Q: What does optB88-vdW//rev-vdW-DF2 give for OSiO* → SiO* + O* on Mo(110) (remark: the same calculation in rev-vdW-DF2 missed its lab check)?
A: The activation barrier from the adsorbed reactant is 0.21 eV.

Q: What does r2SCAN+rVV10//rev-vdW-DF2 give for breakdown of Ti(NH)Cl already adsorbed on N/Ti-terminated TiN(100) into TiCl* and NH* (remark: the same calculation in rev-vdW-DF2 missed its lab check; the saddle has no imaginary mode on a rigid slab)?
A: The activation barrier from the adsorbed reactant is 2.64 eV.

Q: What does r2SCAN+rVV10//rev-vdW-DF2 give for CH$_3$C(C)OH* → CH$_3$C(C)O* + H* on Rh(111) (remark: the same calculation in rev-vdW-DF2 missed its lab check; the slab's lower magnetic state isn't used)?
A: The activation barrier from the adsorbed reactant is 0.63 eV.

Task: estimate the r2SCAN+rVV10//rev-vdW-DF2 result for the reaction Hhfac* → hfac* + H* on Ru(0001) (Hhfac: hexafluoroacetylacetone (enol), hfac: hexafluoroacetylacetonate) (remark: the same calculation in rev-vdW-DF2 missed its lab check).
Answer: activation barrier from the adsorbed reactant 0.79 eV and energy of the transition state relative to the gas-phase reactant -2.06 eV

Q: What does r2SCAN+rVV10//rev-vdW-DF2 give for the reaction SiClOH* → OH* + SiCl* on Ru/Si-terminated CsCl-type RuSi(110) (remark: the same calculation in rev-vdW-DF2 missed its lab check)?
A: The activation barrier from the adsorbed reactant is 1.35 eV.

Q: What does optB88-vdW//rev-vdW-DF2 give for the reaction SiBr2CH3* → CH3* + SiBr2* on Si-terminated C49-TiSi2(021) (axes a < c < b) (remark: the same calculation in rev-vdW-DF2 missed its lab check; a lower path, on which other bonds change too, may exist)?
A: The activation barrier from the adsorbed reactant is 1.70 eV.

Q: What does rev-vdW-DF2 give for MoCl$_4$(ads) → MoCl$_3$(ads) + Cl(ads) on hexagonal MoSi$_2$(10$\bar{1}$1) (Si termination) (remark: this method missed its lab check; the surface itself rearranges; the barrier may be too low, as DFT didn't follow the whole path)?
A: The activation barrier from the adsorbed reactant is 0.07 eV and the energy of the transition state relative to the gas-phase reactant is -2.46 eV.

Task: estimate the RPBE//rev-vdW-DF2 result for conversion of the ring species cyclo[CH$_2$CHCHCHCHCHCHCH]* to cyclo[CHCHCHCHCHCHCHCH]* with release of H* onto Cu(111).
Answer: activation barrier from the adsorbed reactant 0.71 eV

Q: What does r2SCAN+rVV10//rev-vdW-DF2 give for the reaction CHNH2* → CNH2* + H* on Ni-terminated δ-Ni2Si(100) (axes b < a < c) (remark: the same calculation in rev-vdW-DF2 missed its lab check)?
A: The activation barrier from the adsorbed reactant is 0.81 eV.

Q: What does rev-vdW-DF2 give for CH$_2$NH* decomposition to CH$_2$* + NH* on an Si-terminated IrSi(011) slab with axes labelled so that b < a < c (remark: this method missed its lab check)?
A: The activation barrier from the adsorbed reactant is 1.69 eV and the energy of the transition state relative to the gas-phase reactant is 0.00 eV.

Q: What does optB88-vdW//rev-vdW-DF2 give for the splitting of surface-bound Ta(HF)(NH) into surface-bound Ta(NH) and HF on the nitrogen-terminated (10$\bar{1}$1) face of the epsilon phase of TaN (remark: the same calculation in rev-vdW-DF2 missed its lab check; the barrier may be far too high, as the path may not begin at the reactant's lowest pose; only an estimate, as no saddle converged; a reactant or product has no intact minimum; further bonds break past the saddle)?
A: The activation barrier from the adsorbed reactant is 0.61 eV.

Q: What does rev-vdW-DF2 give for AlH$_2$Cl* → AlHCl* + H* on Ir(111) (remark: this method missed its lab check; a bond is so stretched that an adsorbate may be little more than its pieces)?
A: The activation barrier from the adsorbed reactant is 0.14 eV.

Task: estimate the r2SCAN+rVV10//rev-vdW-DF2 result for the reaction CH3CHCH2* → CH3CHCH* + H* on Al/Co-terminated CoAl(110) (remark: the same calculation in rev-vdW-DF2 missed its lab check; the slab's lower magnetic state isn't used).
Answer: activation barrier from the adsorbed reactant 0.27 eV and energy of the transition state relative to the gas-phase reactant -1.40 eV

Q: What does r2SCAN+rVV10//rev-vdW-DF2 give for chlorine transfer to the surface (SiH$_3$Cl* → SiH$_3$* + Cl*) on Si-terminated CoSi$_2$(111) with an initial Si adatom density of 16.1 nm⁻² (slab cell with a surface area of 1.12 nm²) (remark: the same calculation in rev-vdW-DF2 missed its lab check on clean surfaces' barriers)?
A: The activation barrier from the adsorbed reactant is 0.80 eV, the reverse activation barrier from the separately adsorbed products is 1.95 eV, the energy of the transition state relative to the gas-phase reactant is 0.52 eV and the energy of the transition state less that on the clean surface, both relative to the gas is 0.02 eV.

Q: What does RPBE//rev-vdW-DF2 give for the reaction Al(C2H5)2(EtCp)* → Al(C2H5)(EtCp)* + C2H5* on Al/Ni-terminated NiAl(110) (remark: a bond is so stretched that an adsorbate may be little more than its pieces; the path may not begin at the reactant's pose; the reactant is unbound in this method, so this means little)?
A: The activation barrier from the adsorbed reactant is 0.15 eV.

Task: estimate the optB88-vdW//rev-vdW-DF2 result for the reaction TaH3(Cp)* → TaH2(Cp)* + H* on Si-terminated TaSi2(10-12) (remark: the same calculation in rev-vdW-DF2 missed its lab check; the surface itself rearranges).
Answer: activation barrier from the adsorbed reactant 0.26 eV

Task: estimate the RPBE//rev-vdW-DF2 result for the reaction MoH(NH2)Cp2* → MoHCp2* + NH2* on Mo/N-terminated β-Mo2N(001).
Answer: activation barrier from the adsorbed reactant 0.67 eV

Q: What does optB88-vdW//rev-vdW-DF2 give for the reaction AlH(CH3)2* → AlH(CH3)* + CH3* on Al-terminated θ-CuAl2(001) precovered with 6.8 CH3 per nm² (1.46 nm² cell) (remark: the same calculation in rev-vdW-DF2 missed its lab check on clean surfaces' barriers; the surface itself rearranges; the layer rearranges into a higher form than its reference, and a lower one may exist; the saddle has no imaginary mode on a rigid slab)?
A: The activation barrier from the adsorbed reactant is 0.61 eV and the reverse activation barrier from the separately adsorbed products is 0.39 eV.

Task: estimate the RPBE//rev-vdW-DF2 result for CH$_3$CHCH$_2$* → CH$_3$CHCH* + H* on Ni(111).
Answer: activation barrier from the adsorbed reactant 0.61 eV and energy of the transition state relative to the gas-phase reactant 0.55 eV

Task: estimate the RPBE//rev-vdW-DF2 result for AlH(CH$_3$)I* → Al(CH$_3$)I* + H* on the Al-terminated Al$_3$Ti(110) surface.
Answer: activation barrier from the adsorbed reactant 0.36 eV and energy of the transition state relative to the gas-phase reactant -0.85 eV

Task: estimate the optB88-vdW//rev-vdW-DF2 result for NbBr_ads → Nb_ads + Br_ads on NbSi$_2$(10$\bar{1}$2), Si-terminated (remark: the same calculation in rev-vdW-DF2 missed its lab check).
Answer: activation barrier from the adsorbed reactant 1.05 eV

Task: estimate the r2SCAN+rVV10//rev-vdW-DF2 result for CH$_3$* → CH$_2$* + H* on Co(0001) (remark: the same calculation in rev-vdW-DF2 missed its lab check).
Answer: activation barrier from the adsorbed reactant 0.85 eV

Task: estimate the rev-vdW-DF2 result for Al(CH₃CH(CH₃)O)Cl₂* → AlCl₂* + CH₃CH(CH₃)O* on the Al-terminated γ-TiAl(110) surface (remark: this method missed its lab check).
Answer: activation barrier from the adsorbed reactant 0.83 eV and energy of the transition state relative to the gas-phase reactant -1.78 eV